Relaxed structures from a DFT study of an extra C atom in amorphous W36Si14N50

They can include metastable forms, forms that only their symmetry keeps from distorting, and reference structures, such as a clean host or a free molecule. Many lattices were held, and may come from another functional. Learned potentials proposed many of the starting structures, and made any amorphous part.

A cell of the glass after its guest was taken out (56 N, 16 Si and 40 W atoms), relaxed in r2SCAN:
112
Lattice="11.1894 -0.1952 -0.0939 -0.1987 10.7981 0.0193 -0.0931 0.0174 11.0922" pbc="T T T"
N 5.098 2.05 0.077
W 8.962 2.701 0.064
N 2.634 7.933 0.065
Si 2.648 9.655 0.456
W 10.599 5.103 0.657
W 8.97 7.476 0.652
N 6.406 4.633 0.851
N 4.293 10.037 0.933
W 1.577 3.814 1.063
N 3.173 5.122 1.067
Si 5.996 3.015 1.26
N 10.735 3.08 1.273
N 9.731 9.166 1.286
Si 4.364 6.378 1.405
Si 8.767 10.581 1.471
N 7.494 2.194 1.613
N 1.412 9.953 1.555
W 1.8 6.571 1.942
N 10.65 6.766 1.854
N 7.516 6.959 1.983
N 7.246 10.025 2.212
W 0.174 8.849 2.256
W 5.341 10.174 2.511
W 9.184 2.897 2.606
N 9.468 0.77 2.803
N 5.32 3.567 2.82
N 1.931 3.106 2.939
W 6.46 5.462 2.854
W 9.1 6.039 3.007
W 3.526 4.49 3.055
N 5.352 0.978 3.335
N 8.082 4.307 3.343
W 0.249 4.406 3.266
W 7.478 0.982 3.562
N 2.087 7.627 3.719
W 7.149 8.379 3.886
N 4.992 8.969 3.944
W 4.056 6.85 3.986
N -0.034 9.284 4.145
N 6.028 6.718 4.335
N 10.76 5.732 4.428
W 5.437 2.577 4.639
N 10.169 3.026 4.557
W 9.335 10.276 4.573
Si 1.47 8.781 4.846
W 2.231 3.289 4.927
W 9.74 7.483 4.945
N 7.288 10.131 4.888
W 1.664 5.898 4.955
Si 10.702 1.463 5.215
N 2.689 9.926 5.217
N 1.206 1.522 5.324
W 8.154 3.129 5.277
N 6.508 4.196 5.289
N 3.76 1.802 5.407
W 7.49 6.077 5.543
Si 4.338 9.384 5.517
Si 3.875 4.953 5.734
Si 2.586 0.642 5.842
N 4.17 7.78 6.127
W 10.126 4.752 6.155
N 1.171 7.732 6.18
N 9.835 9.275 6.229
W 7.082 0.857 6.257
N 0.913 4.268 6.295
W 7.865 8.728 6.456
N 5.126 10.36 6.647
N 8.598 1.97 6.927
Si 5.476 6.994 7.049
W 3.828 2.765 7.232
W 5.846 4.362 7.232
N 5.856 2.133 7.344
N 8.059 5.049 7.324
W 9.962 0.242 7.365
W 0.962 2.389 7.356
W 10.709 8.114 7.519
N 2.44 0.834 7.584
N 10.765 6.117 7.56
W 2.609 7.507 7.637
N 6.26 8.29 8.046
N 7.848 10.423 7.953
N 8.847 7.749 8.136
W 3.666 5.302 8.318
Si 5.152 9.756 8.265
W 9.554 2.884 8.448
W 0.712 4.865 8.368
N 2.439 3.657 8.542
W 0.974 10.422 8.663
W 9.222 5.683 8.754
N 3.83 8.719 8.765
N 1.083 8.41 8.868
Si 7.523 7.918 9.209
W 5.888 2.476 9.271
N 5.616 0.217 9.397
N 7.691 2.517 9.393
N 5.468 4.563 9.364
W 2.356 1.858 9.521
Si 8.459 10.441 9.607
W 10.887 1.22 9.808
Si 3.776 7.448 9.956
N 9.266 4.289 10.143
N 7.602 6.434 10.078
N 2.894 0.039 10.249
W 0.983 6.89 10.31
N 0.816 4.892 10.407
N 10.247 6.849 10.389
N 7.938 9.017 10.406
Si 6.16 5.601 10.567
Si 4.59 0.431 10.717
N 9.053 0.645 10.998
N 1.188 2.277 10.965
N 5.033 6.892 11.005

A cell of the glass with one added C atom (1 C, 56 N, 16 Si and 40 W atoms), relaxed in r2SCAN:
113
Lattice="11.1894 -0.1952 -0.0939 -0.1987 10.7981 0.0193 -0.0931 0.0174 11.0922" pbc="T T T"
N 5.089 2.063 -0.002
W 8.957 2.693 0.052
N 2.598 7.958 0.075
Si 2.597 9.676 0.444
W 10.548 5.133 0.659
W 8.89 7.482 0.675
N 6.335 4.635 0.849
N 4.224 10.11 0.934
W 1.54 3.84 1.021
N 3.117 5.135 1.063
Si 5.955 3.008 1.232
N 10.711 3.101 1.272
N 9.656 9.179 1.282
Si 4.335 6.362 1.376
N 1.33 9.996 1.496
Si 8.718 10.618 1.454
N 7.46 2.194 1.598
W 1.748 6.615 1.917
N 10.598 6.788 1.868
N 7.446 6.987 2.005
W 0.117 8.878 2.23
N 7.201 10.076 2.214
W 5.297 10.221 2.508
W 9.147 2.932 2.587
N 9.425 0.795 2.796
N 5.268 3.555 2.808
N 1.899 3.155 2.917
W 6.4 5.465 2.862
W 3.499 4.504 3.048
W 9.049 6.083 3.049
W 0.224 4.446 3.238
N 8.051 4.335 3.322
N 5.338 1.006 3.372
W 7.443 1.023 3.587
N 2.021 7.675 3.71
W 7.1 8.414 3.864
N 4.952 9.007 3.932
W 4.003 6.89 3.954
N -0.08 9.375 4.118
N 5.972 6.77 4.306
N 10.713 5.747 4.404
N 10.116 3.104 4.531
W 9.305 10.34 4.604
W 5.38 2.61 4.674
Si 1.41 8.842 4.83
W 2.146 3.346 4.919
N 7.262 10.151 4.899
W 1.613 5.958 4.956
W 9.864 7.542 5.013
Si 10.661 1.56 5.149
N 6.493 4.287 5.22
N 2.647 9.961 5.198
N 1.147 1.563 5.277
N 3.661 1.856 5.3
W 8.109 3.192 5.273
W 7.463 6.154 5.489
Si 4.289 9.415 5.507
Si 3.821 5.025 5.702
Si 2.534 0.687 5.789
N 4.116 7.806 6.108
W 10.053 4.847 6.155
N 0.993 7.822 6.164
W 7.098 0.835 6.339
N 0.832 4.3 6.29
N 9.817 9.291 6.259
W 7.847 8.734 6.45
N 5.095 10.383 6.637
N 8.601 2.034 6.922
Si 5.464 7.043 6.987
C 5.742 2.288 7.073
W 9.861 0.364 7.207
W 3.737 2.826 7.153
W 5.898 4.557 7.18
W 0.892 2.4 7.341
N 8.038 5.093 7.31
N 2.434 0.913 7.51
N 10.738 6.196 7.569
W 2.548 7.472 7.631
W 10.647 8.17 7.651
N 6.231 8.323 8.008
N 7.845 10.492 7.981
N 8.752 7.743 8.137
Si 5.107 9.746 8.233
W 0.681 4.91 8.338
W 3.687 5.237 8.287
W 9.572 2.92 8.485
N 2.403 3.707 8.596
N 3.809 8.688 8.729
W 9.203 5.717 8.765
W 1.038 10.509 8.757
N 1.105 8.432 8.868
N 10.166 10.068 8.989
W 5.909 2.372 9.13
Si 7.425 7.871 9.217
N 5.56 0.213 9.35
N 5.468 4.459 9.306
N 7.689 2.485 9.36
W 2.38 1.902 9.493
Si 8.488 10.27 9.626
W 10.853 1.202 9.815
Si 3.694 7.475 9.94
N 7.532 6.382 10.055
N 2.857 -0.005 10.168
N 9.223 4.296 10.159
W 0.918 6.935 10.312
N 0.761 4.943 10.398
N 10.176 6.884 10.401
N 7.782 8.957 10.446
Si 6.105 5.527 10.518
Si 4.547 0.45 10.68
N 9.03 0.612 10.936
N 1.175 2.32 10.93
N 4.947 6.816 10.918

A cell of the glass after its guest was taken out (56 N, 16 Si and 40 W atoms), relaxed in r2SCAN:
112
Lattice="11.1894 -0.1952 -0.0939 -0.1987 10.7981 0.0193 -0.0931 0.0174 11.0922" pbc="T T T"
N 5.046 2.072 0.046
W 8.928 2.709 0.017
N 2.612 7.925 0.046
Si 2.613 9.639 0.443
W 10.555 5.139 0.651
W 8.907 7.488 0.652
N 6.339 4.646 0.85
N 4.23 10.086 0.935
W 1.536 3.844 1.021
N 3.117 5.159 1.074
Si 5.949 3.027 1.246
N 9.667 9.195 1.246
N 10.697 3.122 1.277
Si 4.315 6.416 1.388
Si 8.712 10.621 1.429
N 1.355 9.971 1.501
N 7.452 2.204 1.592
W 1.745 6.607 1.938
N 10.613 6.796 1.855
N 7.461 6.985 1.974
W 0.108 8.886 2.221
N 7.206 10.059 2.205
W 5.304 10.204 2.507
W 9.133 2.946 2.577
N 9.431 0.801 2.765
N 5.293 3.588 2.831
W 6.43 5.515 2.835
N 1.917 3.166 2.926
W 3.525 4.517 3.042
W 9.067 6.097 3.035
W 0.226 4.445 3.239
N 5.332 0.999 3.342
N 8.044 4.356 3.329
W 7.453 1.023 3.551
N 2.039 7.664 3.723
W 7.118 8.405 3.884
N 4.966 8.997 3.938
W 4.016 6.887 3.976
N -0.073 9.365 4.11
N 5.984 6.745 4.327
N 10.716 5.744 4.407
N 10.139 3.078 4.493
W 9.307 10.338 4.577
W 5.447 2.596 4.685
Si 1.418 8.841 4.822
W 2.212 3.327 4.917
N 7.264 10.17 4.897
W 1.626 5.944 4.953
W 9.842 7.533 5.018
Si 10.699 1.541 5.128
N 2.658 9.961 5.193
N 1.191 1.551 5.283
W 8.124 3.174 5.266
N 6.492 4.258 5.322
N 3.745 1.846 5.413
W 7.474 6.135 5.519
Si 4.301 9.415 5.505
Si 3.84 4.997 5.706
Si 2.566 0.679 5.818
N 4.121 7.811 6.109
W 10.09 4.828 6.162
N 0.999 7.815 6.151
N 9.82 9.298 6.245
W 7.033 0.856 6.254
N 0.859 4.258 6.268
W 7.85 8.743 6.452
N 5.086 10.401 6.64
N 8.539 2.008 6.885
Si 5.431 7.014 7.024
W 9.823 0.369 7.185
W 5.8 4.426 7.232
W 0.919 2.397 7.34
W 3.875 2.74 7.256
N 8.05 5.097 7.307
N 2.429 0.879 7.536
N 10.754 6.185 7.563
W 2.548 7.505 7.601
W 10.648 8.163 7.632
N 6.219 8.315 8.015
N 7.813 10.483 7.983
N 8.764 7.757 8.139
Si 5.103 9.759 8.249
W 0.717 4.914 8.333
W 3.62 5.306 8.323
W 9.481 2.93 8.437
N 2.419 3.627 8.476
N 3.795 8.706 8.734
W 9.208 5.717 8.758
W 1.018 10.497 8.772
N 1.104 8.426 8.861
N 10.15 10.124 8.989
W 5.804 2.42 9.205
Si 7.426 7.874 9.211
N 7.62 2.534 9.276
N 5.394 4.546 9.342
N 5.545 0.225 9.371
W 2.324 1.87 9.54
Si 8.455 10.269 9.614
W 10.779 1.253 9.801
Si 3.752 7.436 9.915
N 7.542 6.385 10.048
N 9.218 4.306 10.142
N 2.84 -0.011 10.192
W 0.94 6.918 10.297
N 0.78 4.922 10.386
N 10.199 6.886 10.381
N 7.781 8.952 10.447
Si 6.095 5.571 10.543
Si 4.536 0.447 10.698
N 8.982 0.625 10.908
N 1.118 2.33 10.936
N 4.998 6.897 10.986

A cell of the glass with one added C atom (1 C, 56 N, 16 Si and 40 W atoms), relaxed in r2SCAN:
113
Lattice="10.8911 -0.09 -0.0372 -0.0895 11.0864 0.0678 -0.0329 0.0696 11.2169" pbc="T T T"
Si 3.918 3.736 0.147
W 0.989 4.382 0.327
N 1.32 1.074 0.513
Si 5.683 0.237 0.579
W 8.25 6.3 0.642
N 10.721 5.776 0.883
W 5.979 8.063 0.882
N 4.02 0.111 0.985
N 4.569 6.488 1.006
W 0.001 2.277 1.121
N 8.822 2.812 1.208
N 2.592 4.293 1.22
N 6.499 9.951 1.181
W 0.301 7.957 1.315
N 5.166 3.824 1.355
N 6.331 1.469 1.507
W 8.477 9.572 1.633
Si 9.607 4.498 1.651
N 2.055 7.687 1.664
W 6.13 5.553 1.855
N 9.246 7.661 1.901
N 0.054 9.962 2
Si 7.848 1.755 2.202
N 8.664 0.3 2.53
W 3.799 7.515 2.698
N 3.388 2.151 2.752
W 5.262 2.608 2.813
N 5.93 7.368 2.811
W 3.814 0.121 2.92
N 0.393 1.733 3.018
W 1.776 3.073 3.157
W 7.866 7.121 3.316
Si 0.401 11.042 3.341
N 3.825 9.233 3.363
N 7.28 2.583 3.568
Si 10.287 4.979 3.75
N 7.929 8.975 3.801
N 1.151 4.906 3.877
N 6.868 5.301 3.946
N 2.031 10.885 3.874
N 3.927 6.157 4.065
N 9.711 6.525 4.346
N 4.82 3.649 4.52
N 10.182 10.399 4.51
W 8.061 10.728 4.453
Si 5.634 -0.002 4.615
Si 7.738 3.797 4.68
Si 5.276 5.288 4.735
N 9.406 4.1 4.918
N 0.87 8.293 4.949
W 9.673 8.395 5.038
W 2.305 6.794 5.096
N 2.413 2.451 5.193
W 2.534 9.477 5.25
Si 4.124 2.668 5.728
W 1.342 4.202 5.825
N 5.268 1.289 5.878
N 3.786 7.957 5.901
N 6.007 9.738 6.006
N 7.948 0.666 6.203
N 7.053 3.446 6.223
W 10.098 5.624 6.348
N 5.545 5.824 6.366
W 9.798 10.974 6.376
N 2.788 5.324 6.465
N 1.058 10.576 6.555
Si 6.754 1.851 6.742
W 1.384 1.734 6.91
W 5.649 7.896 6.852
Si 8.203 7.516 7.015
W 0.619 8.422 7.002
W 4.354 10.744 7.049
C 9.49 9.176 7.184
N 4.231 3.328 7.343
W 7.225 5.141 7.397
W 7.438 9.96 7.447
N 3.163 1.024 7.734
N 10.426 1.355 7.68
N 9.151 4.294 7.656
W 4.28 5.272 7.91
W 3.175 8.005 7.86
W 1.525 5.698 8.11
W 10.808 3.384 8.221
N -0.059 7.042 8.242
W 2.138 10.299 8.255
W 2.789 2.988 8.598
W 9.239 5.936 8.917
N 8.206 0.311 9.013
Si 6.75 1.361 9.07
W 5.097 9.363 9.22
Si 9.922 0.765 9.272
W 9.866 8.701 9.264
W 7.081 7.56 9.407
N 2.571 6.952 9.519
N 1.283 4.202 9.626
W 6.555 4.842 9.709
N 7.012 2.764 10.013
N 4.505 4.734 9.978
N 5.811 0.206 10.056
N 9.939 2.33 10.082
W 4.519 6.802 10.187
N 2.198 10.723 10.171
N 8.902 7.393 10.29
N 3.474 2.362 10.464
N 8.549 4.782 10.499
W 2.427 8.708 10.494
W 7.443 9.999 10.469
N 0.433 8.374 10.644
Si 8.52 3.073 10.689
Si 2.862 0.922 11.124
N 4.296 8.802 11.059
N 9.303 9.875 11.072
W 0.332 10.46 11.226

A cell of the glass after its guest was taken out (56 N, 16 Si and 40 W atoms), relaxed in r2SCAN:
112
Lattice="10.8911 -0.09 -0.0372 -0.0895 11.0864 0.0678 -0.0329 0.0696 11.2169" pbc="T T T"
Si 4.006 3.692 0.074
W 0.867 4.492 0.205
N 1.347 1.161 0.283
W 8.319 6.327 0.626
Si 5.627 0.199 0.656
N 10.646 5.904 0.807
W 10.8 2.13 0.874
W 5.996 8.027 0.895
N 2.608 4.238 0.959
N 4.582 6.458 1.025
N 3.972 0.061 1.073
N 8.724 2.739 1.165
N 6.473 9.923 1.216
W 0.282 8.047 1.257
N 5.168 3.815 1.357
N 2.113 7.778 1.477
N 6.218 1.433 1.614
Si 9.546 4.427 1.583
W 8.45 9.605 1.669
W 6.143 5.534 1.846
N 9.271 7.745 1.935
N 0.069 10.013 1.993
Si 7.765 1.732 2.251
W 1.599 3.282 2.465
N 8.579 0.276 2.609
N 3.283 2.199 2.7
W 3.795 7.55 2.707
N 0.379 1.719 2.794
N 5.927 7.348 2.813
W 5.147 2.665 2.874
W 3.754 0.217 3.004
Si 0.456 0.035 3.26
W 7.87 7.069 3.292
N 3.78 9.264 3.345
N 7.217 2.6 3.6
Si 10.228 4.878 3.687
N 1.054 4.627 3.783
N 7.913 8.922 3.861
N 6.878 5.296 3.957
N 1.985 10.982 3.956
N 3.936 6.168 4.074
N 9.784 6.461 4.296
N 4.801 3.666 4.595
N 10.173 10.461 4.553
W 8.088 10.647 4.565
Si 5.601 0.021 4.677
Si 7.715 3.781 4.722
Si 5.288 5.307 4.745
W 9.786 8.376 4.818
N 9.38 4.075 4.923
N 0.935 8.333 4.868
W 2.384 6.868 5.117
W 2.551 9.553 5.307
N 2.462 2.473 5.558
Si 4.188 2.689 5.845
W 1.42 4.254 5.769
N 3.821 8.007 5.934
N 5.273 1.285 5.966
N 6.004 9.763 6.077
N 7.952 0.604 6.267
N 7.075 3.469 6.298
W 10.207 5.601 6.283
N 5.613 5.87 6.356
N 2.825 5.351 6.51
W 9.817 10.782 6.545
N 1.057 10.512 6.638
Si 6.782 1.855 6.801
W 5.673 7.901 6.89
W 0.539 8.424 6.923
W 1.467 1.557 6.952
Si 8.408 7.753 7.034
W 4.305 10.711 7.084
W 7.31 5.261 7.408
N 4.295 3.312 7.45
W 7.407 9.998 7.525
N 10.384 1.351 7.56
N 9.209 4.399 7.638
N 3.142 0.926 7.902
W 4.366 5.292 7.919
W 3.192 7.951 7.885
W -0.013 3.466 8.189
W 1.556 5.625 8.155
N 0.062 7.031 8.211
W 2.075 10.159 8.389
W 2.882 2.887 8.685
W 9.446 5.928 8.971
N 8.138 0.34 9.065
Si 6.678 1.364 9.118
W 9.885 8.758 9.075
Si 9.868 0.767 9.221
W 5.047 9.327 9.258
W 7.044 7.57 9.443
N 1.432 4.042 9.58
N 2.512 6.918 9.606
W 6.594 4.9 9.69
N 4.563 4.703 9.943
N 9.881 2.381 9.951
N 6.946 2.797 10.007
N 5.76 0.186 10.12
W 4.513 6.771 10.207
N 8.879 7.414 10.165
N 2.266 10.555 10.301
N 3.631 2.263 10.461
N 8.568 4.785 10.483
W 7.405 10.008 10.512
Si 8.469 3.072 10.645
N 0.331 8.539 10.6
W 2.431 8.553 10.67
Si 2.92 0.852 11.123
N 4.335 8.754 11.079
N 9.237 10.052 11.113
W 0.251 10.587 11.181

A cell of the glass after its guest was taken out (56 N, 16 Si and 40 W atoms), relaxed in r2SCAN:
112
Lattice="10.8911 -0.09 -0.0372 -0.0895 11.0864 0.0678 -0.0329 0.0696 11.2169" pbc="T T T"
Si 3.973 3.693 0.098
W 0.913 4.477 0.202
N 1.373 1.173 0.36
Si 5.656 0.197 0.63
W 8.312 6.318 0.575
W 10.812 2.195 0.839
N 10.683 5.883 0.847
W 6.027 8.034 0.891
N 4.59 6.471 1.024
N 4.007 0.068 1.068
N 8.731 2.756 1.123
N 2.567 4.221 1.062
N 6.514 9.93 1.197
W 0.307 7.999 1.31
N 5.134 3.808 1.388
Si 9.55 4.446 1.526
N 2.145 7.773 1.513
N 6.261 1.444 1.552
W 8.506 9.612 1.64
W 6.149 5.533 1.827
N 9.266 7.716 1.893
N 0.018 9.993 2.021
Si 7.798 1.728 2.207
N 8.595 0.278 2.615
W 1.671 3.139 2.622
W 3.827 7.524 2.716
N 0.35 1.73 2.817
N 3.284 2.125 2.798
N 5.941 7.344 2.814
W 5.193 2.604 2.851
W 3.767 0.142 3.004
Si 0.432 0.026 3.276
W 7.882 7.054 3.265
N 3.8 9.244 3.354
N 7.188 2.572 3.559
Si 10.232 4.817 3.63
N 1.061 4.576 3.797
N 7.951 8.906 3.828
N 6.852 5.272 3.931
N 1.967 10.931 3.943
N 3.916 6.146 4.077
N 9.745 6.412 4.234
N 4.783 3.636 4.559
N 10.168 10.437 4.576
W 8.089 10.624 4.562
Si 5.601 -0.007 4.683
Si 7.669 3.756 4.684
Si 5.266 5.274 4.735
N 9.343 3.989 4.837
N 0.918 8.306 4.947
W 9.79 8.333 4.854
W 2.371 6.874 5.121
W 2.521 9.562 5.339
N 2.396 2.48 5.498
Si 4.129 2.677 5.809
W 1.389 4.317 5.807
N 5.246 1.281 5.948
N 3.794 8.006 5.94
W 10.071 5.519 6.131
N 6.012 9.736 6.069
N 7.937 0.599 6.251
N 7.03 3.45 6.253
N 5.559 5.847 6.347
W 9.8 10.785 6.55
N 2.792 5.427 6.55
N 1.032 10.489 6.674
Si 6.761 1.845 6.776
W 5.667 7.88 6.885
W 1.458 1.605 6.983
Si 8.479 7.701 7.038
W 0.513 8.415 7.034
W 4.301 10.713 7.081
N 4.215 3.326 7.412
W 7.252 5.239 7.379
N 10.38 1.374 7.537
W 7.424 9.978 7.514
N 9.122 4.379 7.614
N 3.141 0.935 7.912
W 4.324 5.276 7.931
W 3.222 7.974 7.904
W -0.053 3.527 8.161
W 1.497 5.759 8.163
W 2.091 10.182 8.41
N 0.22 7.267 8.638
W 2.81 2.927 8.672
W 9.541 6.01 8.78
N 8.165 0.355 9.05
Si 6.699 1.377 9.096
Si 9.895 0.806 9.22
W 9.96 8.814 9.19
W 5.085 9.331 9.257
W 7.069 7.572 9.414
N 1.32 4.136 9.573
N 2.57 6.932 9.632
W 6.591 4.905 9.662
N 9.91 2.423 9.928
N 6.966 2.813 9.975
N 4.556 4.711 9.975
N 5.781 0.203 10.1
N 8.91 7.386 10.121
W 4.553 6.779 10.21
N 2.245 10.563 10.335
N 8.593 4.839 10.389
N 3.582 2.288 10.463
W 7.424 10.023 10.481
Si 8.49 3.128 10.596
N 0.379 8.601 10.725
W 2.472 8.557 10.702
N 9.263 9.98 11.04
Si 2.933 0.857 11.134
N 4.369 8.777 11.072
W 0.247 10.661 11.235

A cell of the glass with one added C atom (1 C, 56 N, 16 Si and 40 W atoms), relaxed in r2SCAN:
113
Lattice="10.8911 -0.09 -0.0372 -0.0895 11.0864 0.0678 -0.0329 0.0696 11.2169" pbc="T T T"
Si 2.911 0.73 0.093
Si 3.902 3.608 0.109
W 0.987 4.311 0.151
W 0.339 10.217 0.221
N 9.313 10.776 0.164
W 8.102 6.452 0.526
Si 5.739 0.166 0.738
N 1.303 0.981 0.658
N 10.738 5.744 0.67
W 5.873 8.093 0.907
W -0.02 2.278 1.051
N 2.569 4.275 1.104
N 4.404 6.518 1.063
N 4.08 0.132 1.216
N 8.815 2.883 1.214
N 6.72 9.922 1.173
N 5.138 3.795 1.344
W 0.242 7.845 1.265
Si 9.555 4.622 1.517
N 6.403 1.446 1.622
W 8.702 9.588 1.741
W 5.985 5.591 1.818
N 1.945 7.58 1.929
N 9.26 7.598 1.881
N -0.021 10.008 2.2
Si 7.92 1.785 2.316
N 8.763 0.365 2.777
N 3.308 2.318 2.804
W 5.266 2.63 2.846
N 5.839 7.44 2.84
W 3.683 7.527 2.753
N 0.309 1.944 2.987
W 1.713 3.309 2.991
W 3.722 0.311 3.184
W 7.773 7.111 3.221
N 3.617 9.362 3.291
Si 0.327 0.173 3.368
N 7.3 2.694 3.615
N 1.08 5.135 3.731
Si 10.23 5.085 3.659
N 7.929 8.95 3.763
N 6.812 5.351 3.996
N 1.939 0.139 4.09
N 3.787 6.19 4.202
N 9.535 6.54 4.305
Si 5.759 0.175 4.586
N 4.854 3.602 4.617
Si 7.774 3.869 4.744
N 0.841 8.277 4.739
N 10.179 10.492 4.699
W 8.103 10.653 4.656
Si 5.176 5.278 4.764
W 1.942 6.511 4.938
W 9.689 8.46 4.885
N 1.936 3.003 5.026
N 9.529 4.111 4.956
W 2.53 9.37 5.007
Si 4.229 2.498 5.788
N 6.361 9.789 5.94
N 5.537 1.287 5.984
W 0.443 3.57 6.012
N 4.063 8.767 6.034
W 2.096 1.112 6.133
W 9.962 5.893 6.326
N 8.165 0.673 6.368
N -0.016 1.682 6.401
N 7.282 3.513 6.39
N 5.42 5.904 6.383
N 1.2 10.312 6.554
N 2.737 5.889 6.662
W 9.999 10.817 6.659
W 5.756 7.96 6.816
W 0.675 8.338 6.823
Si 6.939 1.85 6.875
W 4.584 10.54 6.929
Si 8.317 7.666 7.009
N 4.183 3.376 7.29
W 7.096 5.277 7.317
W 7.597 9.989 7.533
W 3.076 7.912 7.653
N 3.429 0.804 7.794
N 10.259 4.401 7.838
W 4.116 5.257 7.942
W 1.258 5.393 8.035
N 10.776 6.905 8.111
W 0.346 2.326 8.325
W 2.002 10.551 8.463
W 2.825 2.69 8.557
W 9.139 6.018 8.921
W 10.089 8.871 8.946
C -0.11 11.038 8.863
N 8.025 0.247 9.077
Si 6.627 1.305 9.174
N 2.678 6.541 9.183
W 6.801 7.49 9.246
W 5.089 9.427 9.227
N 1.334 3.873 9.527
W 6.508 4.824 9.68
Si 9.545 0.569 9.776
N 6.972 2.759 10.036
N 4.471 4.612 9.971
N 9.86 2.228 10.089
N 8.671 7.783 10.124
W 2.465 8.529 10.143
N 5.811 0.098 10.207
W 4.445 6.727 10.258
W 7.625 9.682 10.437
N 3.493 2.185 10.505
N 8.497 4.819 10.45
N 2.159 10.518 10.505
N 0.456 8.387 10.552
Si 8.489 3.104 10.682
N 4.229 8.778 10.976

A cell of the glass after its guest was taken out (56 N, 16 Si and 40 W atoms), relaxed in r2SCAN:
112
Lattice="10.8911 -0.09 -0.0372 -0.0895 11.0864 0.0678 -0.0329 0.0696 11.2169" pbc="T T T"
Si 2.844 0.678 0.016
Si 3.88 3.576 0.102
W 0.971 4.342 0.145
W -0.049 10.339 0.098
N 9.12 0.013 0.403
N 1.194 0.934 0.468
W 8.114 6.413 0.54
Si 5.722 0.104 0.745
N 10.732 5.799 0.665
W 10.834 2.165 0.938
W 5.891 8.017 0.937
N 4.029 0.079 1.147
N 2.551 4.261 1.112
N 4.447 6.429 1.072
N 8.811 2.862 1.192
W 0.172 7.968 1.216
N 6.673 9.844 1.241
N 5.121 3.753 1.343
N 2.067 7.779 1.446
Si 9.581 4.594 1.483
N 6.368 1.392 1.632
W 8.706 9.638 1.833
W 6.01 5.515 1.856
N 9.235 7.584 1.899
N -0.057 10.001 2.191
Si 7.901 1.763 2.287
W 3.708 7.47 2.722
N 3.297 2.231 2.75
N 8.663 0.363 2.904
N 0.337 1.846 2.897
W 5.254 2.596 2.851
W 1.708 3.244 2.911
N 5.817 7.382 2.872
W 3.761 0.265 3.12
W 7.762 7.102 3.25
N 3.665 9.284 3.266
Si 0.387 0.111 3.363
N 7.276 2.704 3.572
Si 10.213 5.143 3.619
N 7.924 8.929 3.843
N 1.055 5.082 3.868
N 2.002 0.074 4.041
N 6.82 5.33 3.995
N 3.788 6.167 4.21
N 9.553 6.578 4.318
Si 5.745 0.134 4.649
N 4.855 3.585 4.619
Si 7.758 3.861 4.719
N 0.861 8.254 4.727
N 10.21 10.502 4.714
W 8.132 10.659 4.74
Si 5.186 5.266 4.756
N 2.035 2.889 4.907
N 9.495 4.136 4.886
W 9.697 8.483 4.936
W 1.954 6.514 5.027
W 2.585 9.305 4.965
W 0.468 3.61 5.69
Si 4.215 2.499 5.793
N 5.515 1.284 6.027
N 6.364 9.798 6.028
N 4.066 8.731 6.083
W 2.056 1.163 6.17
N 0.002 1.803 6.257
N 5.497 5.924 6.35
W 10.044 5.906 6.342
N 8.183 0.682 6.407
N 7.302 3.502 6.382
N 1.296 10.325 6.498
W 10.104 10.935 6.697
N 2.829 5.999 6.816
W 5.779 7.957 6.828
W 0.703 8.369 6.814
Si 6.941 1.851 6.893
Si 8.304 7.635 7.049
W 4.574 10.532 7.014
N 4.135 3.361 7.294
W 7.144 5.253 7.355
W 7.659 10.022 7.598
N 3.3 0.741 7.811
W 3.16 7.965 7.809
N 10.218 4.535 7.943
W 4.297 5.247 7.922
W 0.292 2.705 8.135
W 1.284 5.476 8.091
N -0.072 7.036 8.121
W 2.058 10.219 8.402
W 2.79 2.681 8.52
W 9.973 8.772 8.913
W 9.179 6.044 8.952
N 8.137 0.277 9.1
Si 9.853 0.58 9.236
Si 6.707 1.278 9.198
W 6.767 7.472 9.295
W 5.113 9.339 9.322
N 1.393 3.942 9.534
N 2.42 6.811 9.483
W 6.53 4.775 9.7
N 9.916 2.239 9.96
N 4.496 4.609 9.984
N 6.989 2.744 10.052
N 5.925 0.044 10.231
W 4.352 6.691 10.245
N 8.53 7.834 10.194
N 2.132 10.463 10.381
N 3.448 2.163 10.489
N 8.526 4.798 10.452
Si 8.547 3.051 10.635
N 0.208 8.498 10.557
W 2.356 8.47 10.609
W 7.788 9.831 10.553
N 4.266 8.746 11.057
